Simulation summary

low-cristobalite SiO$_2$(101) carrying 4.9 single silanol (≡Si–OH) sites per nm², etch step (*O)3SiCl + HF(g) → (*O)3SiF + HCl(g) (HF replacing Cl), A$_{cell}$ = 1.63 nm²
functional: r2SCAN+rVV10
length of the new Si-F bond in the product: 1.58 Å

Si(111), with one H on each top Si atom, etch step (*Si)3Si• + HF(g) → (*Si)3SiF + H(g) (the dangling bond taking F from HF), 1.15 nm² cell
functional: r2SCAN+rVV10
length of the new Si-F bond in the product: 1.62 Å